r²SCAN gives Fe substituting for Si at the 90° Si-core basal Shockley partial in SiC (P63mc) (4H polytype, Burgers vector 1/3⟨1-100⟩, line along ⟨11-20⟩, glide plane (0001), core structure: glide set, with the double-period reconstruction, one defect per 12.3 Å of line) (remark: not checked against measurements) a charge transition level ε(+1/0) at the dislocation core, relative to the bulk VBM of 0.76 eV, a charge transition level ε(0/-1) at the dislocation core, relative to the bulk VBM of 1.57 eV, a charge transition level ε(+1/0) in the bulk, relative to the VBM of 0.52 eV and a charge transition level ε(0/-1) in the bulk, relative to the VBM of 0.84 eV.

r²SCAN gives Lomer edge dislocation with an Ar interstitial in Si (Fd-3m) (Burgers vector 1/2⟨110⟩, line along ⟨110⟩, glide plane (001), core structure: 5/7 ring, one defect per 15.4 Å of line) (remark: not checked against measurements; the crystal between the cell's cores is strongly sheared) a charge transition level ε(+1/0) in the bulk, relative to the VBM of 0.21 eV and a charge transition level ε(0/-1) in the bulk, relative to the VBM of 0.75 eV.

r²SCAN predicts that Cd on In's site at the In core of the 90° Shockley partial in InP (F-43m) (Burgers vector 1/6⟨112⟩, line along ⟨110⟩, glide plane (111), core structure: glide set, with the double-period reconstruction, one defect per 16.7 Å of line) (remark: not checked against measurements; includes the potential of a charged line, which depends on the cell) has a charge transition level ε(+1/-1) at the dislocation core, relative to the bulk VBM of 0.92 eV.

r²SCAN gives Ni interstitial at the Ga core of the vacancy-type Frank partial in GaAs (F-43m) (partial with b = 1/3⟨111⟩ bounding a (111) stacking fault, ξ ∥ ⟨110⟩, lowest-energy core of those found, 1 defect per 16.0 Å of line length) (remark: not checked against measurements; includes the potential of a charged line, which depends on the cell) a charge transition level ε(+2/+1) at the dislocation core, relative to the bulk VBM of 0.14 eV and a charge transition level ε(+1/0) at the dislocation core, relative to the bulk VBM of 0.32 eV.

r²SCAN predicts that Si_As at the Al core of the 30° Shockley partial dislocation in AlAs (F-43m) (Burgers vector 1/6⟨112⟩, line along ⟨110⟩, glide plane (111), core structure: glide set, with its core atoms paired along the line, one defect per 16.1 Å of line) (remark: not checked against measurements) has a charge transition level ε(0/-1) in the bulk, relative to the VBM of 0.19 eV.